Simulation summary

formula  case  method  remark  ¹⁷O C_Q [MHz]
underdense amorphous InGaZnO4 of density 5.53 g/cm³  O atom (bonded to 2 In and 2 Zn; 3.15 Å from the defect) at interstitial H (charge +1; as a hydroxyl; nearest metals Zn at 2.3 Å, Ga at 2.5 Å, In at 2.6 Å, Zn at 2.8 Å and In at 2.9 Å)  HSE06 on r2SCAN geometries  such values missed their lab check; a learned potential made the glass  1.74